Calculated properties

When a slab model of the tetragonal HfO2 (101) surface (P42/nmc, free-standing, 6 cation layers) (indexed on a 3.6 × 3.6 × 5.2 Å cell, with 2 H2O taken up on each face, doped with 2 Al for Hf and 1 O vacancy per 45 Å² cell, dopants in the second cation layer at the face with the lower vacuum level before doping) is calculated with one-shot HSE06 on r²SCAN+rVV10 orbitals and geometries (remark: not checked against measurements; includes the doped film's leaving its phase), the solution energy (taking up corundum and giving off monoclinic HfO2) is 0.502 eV per Al.
We ran ωB97M(2) with measured sublimation enthalpies and rev-vdW-DF2's formation energy of the solid on the reaction ScBr3(g) + 5/2 SiH2Cl2(g) → ScSi(s) + 3/2 SiBr2(g) + 5 HCl(g) (remark: the same calculation in ωB97M-V missed its lab check) and found that its reaction enthalpy at 298 K is 6.17 eV.
We ran DFT-r2SCAN on diffusion of the O self-interstitial along the (101) twin boundary in monoclinic HfO2 (charge -2) (remark: this method missed its lab check; no finite-size charge correction) and found that its migration barrier (along [010]) is 0.72 eV, its migration barrier (along [-101]) is 0.57 eV and its migration barrier in the easiest direction minus the bulk's is 0.34 eV.
We ran DFT-PBEsol on Sn in I41/amd (white-tin-type structure, in tension along [110], other stresses relaxed) (remark: not checked against measurements) and found that its engineering tensile strain at the peak stress is 10 %.
When an extra Ni atom in amorphous silicon oxycarbide with 9% C and no H (charge +2, Fermi level at mid-gap, mean over cells' lowest sites) is calculated with DD-PBE0 on r²SCAN geometries (remark: not checked against measurements; the glass is a bond-switching model), the solution energy (against a free Ni atom) is -0.75 eV.
When the etch reaction ZnF2(s) + Htfac(g) → ZnF(tfac)(g) + HF(g) (tfac = trifluoroacetylacetonate) of bulk ZnF2 crystal in P42/mnm is calculated with r²SCAN+rVV10, the overall reaction energy per atom removed is 2.36 eV.
When a C atom (in CH3; bonded to 3 H, and to Ge of the surface) of reacted GaMe3 (split into C2H6Ga (on Ge) and CH3 (on Ge)) on H-terminated Ge(100)-(2×1) (one H per dimer atom) (coverage 0.78 per nm²) is calculated with HSE06 ΔSCF on r²SCAN+rVV10 geometries (remark: not checked against measurements; other products may be lower), the core-level C 1s binding-energy shift (relative to C bonded to 3 H and Ga in gaseous GaMe3) is -0.56 eV.
When the Sc_Si defect in Si2N2O in Cmc21 (charge +1, spin 1, about C1 symmetry, nucleus: N with 2 Si at 1.75 to 1.76 Å and 1 Sc at 2.17 Å, with the most spin) is calculated with r²SCAN on HSE06 geometries, the quadrupole coupling eQVzz/h of ¹⁴N is 4.24 MHz and the net spin on the atom (in its Voronoi cell) is 0.720 electrons.
We ran vdW-DF2 on WF6 on pristine WC(0001) with an outermost W layer (coverage 1.14 per nm², intact) (remark: at best metastable, as a reacted form is lower in r2SCAN+rVV10) and found that its shortest bond from adsorbate F to surface W is 2.15 Å.
We ran DFT-PBEsol on K migration by the interstitial mechanism in cubic Y2O3 in Ia-3 (path: the lowest for long-range travel, charge +1) (remark: not checked against measurements) and found that its migration barrier is 1.52 eV, its migration volume (positive if pressure raises the barrier) is 5.1 Å³, its slope of the migration barrier with tensile biaxial strain in the (001) plane (minimum over orientations) is -116 meV/%, its slope of the migration barrier with tensile biaxial strain in the (001) plane (maximum over orientations) is -3 meV/%, its slope of the migration barrier with tensile strain under uniaxial stress along [110] (minimum over orientations) is -85 meV/% and its slope of the migration barrier with tensile strain under uniaxial stress along [110] (maximum over orientations) is 67 meV/%.
We ran DFT-HSE06 on the (Fe_Ga + Zn_Ga) complex in GaN (charge -1, spin 5/2, about Cs symmetry) and found that its net spin on all the Fe atoms is 4.12 electrons, its net spin on all the Ga atoms is 0.10 electrons, its net spin on all the N atoms is 0.76 electrons and its net spin on all the Zn atoms is 0.01 electrons.
We ran HSE06 ΔSCF on r²SCAN geometries on a Zn atom (with a share of the trapped electrons; neighbours O at 1.99, 2.06 and 2.17 Å; nearest metal Zn at 2.43 Å; 1.6 Å from the defect) at an O vacancy with one H 2.4 Å away (charge -1; as H on metal; the missing O was bonded to 1 In and 2 Zn; the metals nearest to the vacant site are Zn at 1.5 Å, Zn at 1.6 Å, In at 2.4 Å, Zn at 2.8 Å and Zn at 2.9 Å) in amorphous In-Ga-Zn oxide (In:Ga:Zn = 5:1:6) (remark: not checked against measurements; a learned potential made the glass; it may ionize in a larger cell; metals trap two of the electrons, and in HSE06 such forms are almost never as stable as charge +1; without the cell's charged background, about 0.2 eV higher per unit of positive charge) and found that its core-level Zn 2p binding-energy shift (relative to its element's mean in the defect-free film) is -0.24 eV.
We ran ωB97M-V//ωB97X-D3(BJ) on the reactant complex of the gas-phase protolysis W(OH)3F3 + H2O → W(OH)4F2 + HF (singlet) (remark: not checked against measurements) and found that its enthalpy at 298 K relative to the separated reactants is -38.5 kJ/mol.
We ran rev-vdW-DF2 on the band of the antisymmetric Si-O stretch of O bonded to two Si (mixed with the O-C stretch of CH3 bonded to O; one mode per cell) at the reacting site after the step O-H* + Si(nPr)(OMe)3 → O-Si(OMe)3* + C3H8 on SiO2 (amorphous, surface OH: 4.1 nm⁻²) (1.5 nm² cell) (remark: such values missed their lab check in r2SCAN+rVV10; one small patch, and a learned potential made the glass; the product may have lower forms) and found that its harmonic wavenumber is 1098 cm-1.
When the reaction SiH2OH* → SiH2* + OH* on Mo/Si-terminated tetragonal MoSi2(110) is calculated with harmonic transition-state theory on RPBE//rev-vdW-DF2, the log10 of the forward rate constant in s⁻¹ (200 °C) is 3.7, the log10 of the forward rate constant in s⁻¹ (300 °C) is 5.1, the log10 of the forward rate constant in s⁻¹ (400 °C) is 6.2 and the log10 of the backward rate constant in s⁻¹ (300 °C, per site at unit coverages) is 6.8.
We ran DFT-r2SCAN on Mg on In's site next to a vacancy of In in bixbyite In2O3 in Ia-3 (in its lowest form at each charge) (remark: the supercell may bias an open shell's anisotropy; not checked against measurements) and found that its slope of the formation energy with tensile biaxial strain in the (001) plane (charge 0, minimum over orientations) is -16 meV/%, its slope of the formation energy with tensile biaxial strain in the (001) plane (charge 0, maximum over orientations) is 50 meV/%, its slope of the formation energy with tensile strain under uniaxial stress along [110] (charge 0, minimum over orientations) is -46 meV/% and its slope of the formation energy with tensile strain under uniaxial stress along [110] (charge 0, maximum over orientations) is 35 meV/%.
We ran DFT (LDA) on ZrO2 (polar orthorhombic Pca2₁) doped with Lu on 6.25% of the cation sublattice and charge-balanced by vacancies on 1.56% of O sites (clamped to the polar phase's (111) plane at +2% biaxial strain, in its own lowest orientation, one quasi-random Zr30Lu2O63 cell) (remark: not checked against measurements) and found that its shortest edge of the pseudocubic cell is 5.065 Å, its middle edge of the pseudocubic cell is 5.088 Å and its longest edge of the pseudocubic cell is 5.250 Å.
We ran ωB97X-D3(BJ) on the pre-reactive complex for the protonolysis reaction Al(C2H5)2(OH) + H2O → Al(C2H5)(OH)2 + C2H6 in the gas phase (singlet) and found that its entropy at 298 K and 1 bar relative to the separated reactants is -139.4 J/(mol K) and its total Hirshfeld charge on the first reactant's atoms is -0.23 e.
We ran DFT-r2SCAN on wurtzite ZnO with Co on 4.17% of the cation sites (stress-free, one quasi-random Zn46Co2O48 cell, uniform polarization reversal through the layered hexagonal structure) (remark: not checked against measurements; a structure has almost no gap, so the k-mesh may be too coarse) and found that its switching barrier is 119.3 meV per formula unit and its energy of the reversed state relative to the start, with the dopants left in place is 0.0 meV per formula unit.
We ran RPBE//rev-vdW-DF2 on Si2H6 adsorbed on Si-terminated TaSi2(10-12) with 11.8 × 10¹⁴ atoms/cm² of predeposited Si (1.53 nm² cell) (remark: the same calculation in rev-vdW-DF2 missed its lab check on clean surfaces; an adsorbate has partly split; it may split as it lands; it binds differently on the clean surface) and found that its change in adsorption energy from the clean surface (positive if weaker) is 0.73 eV.
We ran DFT-HSE06 on C on O's site with added F near the interface of amorphous SiO2 on amorphous InGaZnO4 (model 2) (6.6 Å into the amorphous InGaZnO4 from interface 1) (remark: one site in one model; the glass itself may hold the carrier; includes a wider rearrangement of the stack; an unsure charge correction; this method missed its lab check) and found that its transition level above valence band of amorphous InGaZnO4 (+5/+3) is 2.47 eV.
When gaseous Mo(CO)5(NMe3) (name: pentacarbonyl(trimethylamine)molybdenum) is calculated with binary-encounter-Bethe (BEB) theory on G0W0 levels//ωB97X-D3(BJ) (remark: not checked against measurements), the total electron-impact ionization cross section at 50 eV is 30.2 Å², the total electron-impact ionization cross section at 70 eV is 32.7 Å², the total electron-impact ionization cross section at 100 eV is 32.6 Å², the total electron-impact ionization cross section at 200 eV is 26.8 Å², the total electron-impact ionization cross section at 500 eV is 16.2 Å² and the total electron-impact ionization cross section at 1000 eV is 9.95 Å².
When Si–Si bond cleavage in the SiGe cluster model SiF3-Si(SiH3)(GeH3)2 by F⁻ in aqueous solution (3 further explicit waters, etchant at 1 mol/L, associative path) is calculated with LC-ωPBE-D3(BJ)/SMD//B3LYP-D4 (remark: this method missed its lab check; no saddle was found, so a constrained structure stands in for it), the Gibbs energy of the first transition state relative to the separated reactants (Si-F forms, 25 °C) is 33.1 kJ/mol.
We ran DFT-HSE06 on the (C_O + N_O) complex in m-ZrO2 (charge +2, spin 1/2, on the O site with 3 Zr at a mean 2.09 Å and the O site with 3 Zr at a mean 2.09 Å, about C1 symmetry, nucleus: O with 4 Zr at 2.12 to 2.37 Å, 3.53 Å from the atom with the most spin) and found that its principal ¹⁷O hyperfine value (smallest in size) is -3.56 MHz, its principal ¹⁷O hyperfine value (middle in size) is -3.61 MHz, its principal ¹⁷O hyperfine value (largest in size) is -8.24 MHz and its core-polarization part of the isotropic ¹⁷O hyperfine coupling is 1.04 MHz.
We ran optB88-vdW//rev-vdW-DF2 on the surface reaction N2O* → NO* + N* over Ir(111) in the presence of 3.1 adsorbed acac groups per nm² (1.61 nm² cell, acac: acetylacetonate) (remark: the same calculation in rev-vdW-DF2 missed its lab check on clean surfaces' barriers; an adsorbed state may be short-lived; the layer has a lower arrangement that the search missed; the barrier may be far too high, as the path may not begin at the reactant's lowest pose; the search may have missed a lower arrangement of the layer) and found that its activation barrier from the adsorbed reactant is 0.91 eV.
When a Zn atom (bonded to 4 O at 1.90 to 2.09 Å) (the higher in coupling of 2 such) in amorphous In-Zn oxide (In:Zn = 2:1) (defect-free, quenched sample 7) is calculated with r²SCAN with semicore states (remark: such values missed their lab check; a learned potential made the glass), the quadrupole coupling C_Q of ⁶⁷Zn is -21.7 MHz.
When Mo(C6H6)2* → Mo(C6H6)* + C6H6* on CO/Mo(321) (CO precoverage = 6.6 nm⁻²) (1.67 nm² cell) is calculated with rev-vdW-DF2 (remark: this method missed its lab check on clean surfaces' barriers; the saddle has no imaginary mode on a rigid slab; a lower path may have been missed), the energy of the transition state relative to the gas-phase reactant is -3.03 eV.
When the decomposition of surface-bound CH3CH(CH3)OH to surface-bound CH3CH(CH3)O and H on Ru(0001) with 5.9 coadsorbed Cl atoms per nm² (1.02 nm² cell) is calculated with RPBE//rev-vdW-DF2 (remark: any barrier to entering the layer is left out), the energy of the transition state relative to the gas-phase reactant is 1.18 eV.
When C-on-Ga substitution close to the Al2O3/GaN(0001) heterointerface (3.3 Å into the GaN from interface 1, the Ga face, (0001), of GaN against Al2O3) is calculated with TASK (remark: one site in one model; one charge is only metastable; the same calculation in HSE06 missed its lab check), the transition level above valence band of GaN (+2/+1) is -0.19 eV.
When an O vacancy in amorphous In-Sn oxide (In:Sn = 1:1) is calculated with DD-PBE0 (remark: a learned potential made the glass; not checked against measurements; some of its traps are shallow in r2SCAN, and may ionise in a larger cell), the standard deviation over sites of the transition level (+2/0) is 0.37 eV, the standard deviation over sites of the transition level (+2/0, after any downhill hop at each charge) is 0.23 eV and the standard deviation over sites of the transition level (+2/0, with both charges kept at one site) is 0.27 eV.
We ran DFT-HSE06 on an Al dangling bond (backed by three N) with Ge in place of the Al near the interface of Si3N4 on the polar faces of Al0.25Ga0.75N (0.7 Å into the Al0.25Ga0.75N from interface 1, the metal face, (0001), of Al0.25Ga0.75N against Si3N4) (remark: one site in one model) and found that its net spin moment (charge state -1) is 1 μB, its length of the Ge atom's shortest bond, to N (charge state -1) is 2.010 Å, its intrinsic atomic orbital (IAO) charge of the Ge atom (charge state -1) is 0.57 e and its largest Hirshfeld spin of one atom, on Ga (charge state -1) is 0.34 μB.
We ran CCSD(T)//ωB97X-D3(BJ) on the gas-phase dissociative ionization e⁻ + SiMe3(nBu) → SiMe2(nBu)⁺ + CH3 + 2 e⁻ (remark: not checked against measurements) and found that its thermochemical threshold energy at 0 K is 9.77 eV.